Computed values

## gas-phase dissociative ionization e⁻ + ZrCl2(OEt) → ZrCl(OEt) + Cl⁺ + 2 e⁻
r2SCAN-D4//ωB97X-D3(BJ) results
remark: not checked against measurements; a ground state's spin is unsure
thermochemical threshold energy at 0 K: 18.42 eV

## gas-phase reaction Si(NMe2)3(OSiH3) → Si(NMe2)2(OSiH3) + NMe2
PBE0-D3(BJ) results
remark: not checked against measurements
bond dissociation enthalpy at 298 K: 398.6 kJ/mol
reaction entropy at 298 K and 1 bar: 203 J/(mol K)

## gas-phase dissociative ionization e⁻ + BCl(NEtMe) → BCl⁺ + NEtMe + 2 e⁻
CCSD(T)//ωB97X-D3(BJ) results
remark: not checked against measurements
thermochemical threshold energy at 0 K: 13.54 eV

## Al<sub>2</sub>O<sub>3</sub> in the amorphous state, one He atom, TS geometry, diffusion bottleneck of a single cell, ring with 5 Al and 5 O, center 1.76 Å from the nearest atom of the guest-free host, shortest contact d(He–Al) = 1.86 Å
r2SCAN+rVV10 results
remark: a learned potential made the glass
harmonic wavenumber of the guest with the glass held still (highest mode): 810 cm-1
harmonic wavenumber of the guest with the glass held still (2nd highest mode): 470 cm-1

## amorphous In-Ga-Zn oxide (In:Ga:Zn = 4:1:1), Zn atom (bonded to 4 O at 1.87 to 2.19 Å), defect-free, quenched sample 1
r2SCAN with semicore states results
remark: such values missed their lab check; a learned potential made the glass
quadrupole coupling C_Q of ⁶⁷Zn: 30.6 MHz

## NH* → H* + N* on Hf/N-terminated HfN(100)
RPBE//rev-vdW-DF2 results
remark: the program warned about an electronic state
activation barrier from the adsorbed reactant: 2.30 eV

## gaseous NbF5⁺, doublet, cation of: niobium pentafluoride
ωB97X-D3(BJ) results
shortest Nb-F distance (center to ligand): 1.784 Å
longest Nb-F distance (center to ligand): 2.650 Å
smallest F-Nb-F angle: 71 degrees
largest F-Nb-F angle: 177 degrees

## Ta(CH3)(NH2)Cl2 adsorbed on N-terminated ε-TaN(10-11)
rev-vdW-DF2 results
remark: some starts fell apart, so it may be short-lived
Ta-C bond length within the adsorbate: 2.23 Å
C-H bond length within the adsorbate: 1.15 Å
longest Ta-Cl bond length within the adsorbate: 2.56 Å
Ta-N bond length within the adsorbate: 2.71 Å

## polar Pca2₁ ZrO<sub>2</sub> containing Ga on 6.25% of cation sites together with compensating O-site vacancies on 1.56% of O sites, (001) thin film under 0% biaxial strain, one quasirandom Zr<sub>30</sub>Ga<sub>2</sub>O<sub>63</sub> supercell
HSE06 on r2SCAN+rVV10 geometries results
remark: not checked against measurements
calculated band gap (counting any defect levels): 5.14 eV

## a-InGaZnO<sub>4</sub> (low density, 5.53 g/cc), O atom (bonded to 1 Ga and 2 Zn; 2.78 Å from the defect) at an O vacancy (charge 0; the missing O was bonded to 1 In and 2 Ga; nearest metals Ga at 1.5 Å, In at 1.7 Å, Ga at 2.5 Å, Zn at 3.3 Å and In at 3.4 Å)
r2SCAN results
remark: such values missed their lab check; a learned potential made the glass
quadrupole coupling C_Q of ¹⁷O: 5.19 MHz
field-gradient asymmetry η: 0.29

## HfZrO<sub>4</sub> (space group Pc, no. 7), N<sub>O</sub> center, polar orthorhombic phase, Hf and Zr in alternate (001) planes, charge -1, on the O site with 2 Hf at 2.12 to 2.24 Å and 2 Zr at 2.15 to 2.26 Å, atom: Hf with 6 O at 2.05 to 2.25 Å and 1 N at 2.09 Å, 2.1 Å from the defect
HSE06 ΔSCF on r2SCAN geometries results
remark: such values missed their lab check, which had only other elements; the frozen core may make Hf's shifts 10 to 20% too large
core-level Hf 4f binding-energy shift (relative to the perfect crystal): -0.58 eV

## TaC (space group Fm-3m), Cu on Ta's site
RPBE on r2SCAN geometries results
remark: not checked against measurements
solution energy (against bulk Cu and bulk Ta): 3.90 eV

## reaction SiCl3CH3* → SiCl2CH3* + Cl* on Si-terminated ZrSi2(021) (axes c < a < b)
harmonic transition-state theory on optB88-vdW//rev-vdW-DF2 results
remark: the same calculation in rev-vdW-DF2 missed its lab check on barriers; DFT didn't follow the whole path
log10 of the forward rate constant in s⁻¹ (200 °C): 8.2
log10 of the forward rate constant in s⁻¹ (300 °C): 8.9
log10 of the forward rate constant in s⁻¹ (400 °C): 9.3
log10 of the backward rate constant in s⁻¹ (300 °C, per site at unit coverages): -3.3
log10 of the reaction probability per collision from the gas (300 °C): -3.1

## Ir (space group Fm-3m), Cr on Ir's site at the intrinsic stacking fault on (111)
r2SCAN results
remark: not checked against measurements
segregation energy (on the site nearest the fault plane, negative if bound): -0.153 eV

## cubic Y<sub>2</sub>O<sub>3</sub> (space group Ia-3, no. 206), N<sub>O</sub> center, charge +3, spin 1, about C1 symmetry, nucleus: N with 1 O at 1.26 Å and 3 Y at 2.45 to 2.72 Å, part of the defect and with the most spin
HSE06 results
remark: this charge is never the stable one
isotropic ¹⁴N hyperfine coupling a: 20.7 MHz
axial ¹⁴N hyperfine coupling b (A∥ = a + 2b): -18.3 MHz
quadrupole coupling eQVzz/h of ¹⁴N: 1.99 MHz
field-gradient asymmetry η: 0.04
net spin on the atom (in its Voronoi cell): 1.305 electrons
net s spin on the atom (in its PAW sphere): 0.030 electrons

## free-standing ZrO<sub>2</sub> slab (parent phase: polar orthorhombic Pca21, orientation: (011), cation layers: 12), polar axis ∥ c, H<sub>2</sub>O adsorbed on both sides (3 per side per 38 Å² cell), the positive side losing 1 H⁺ per cell to the negative side
r2SCAN+rVV10 results
remark: not checked against measurements; sensitive to the arrangement of H; the k-mesh can miss a band edge
electron affinity (from the bulk band edge, polarization's positive face): 2.18 eV
electron affinity (from the bulk band edge, polarization's negative face): 1.67 eV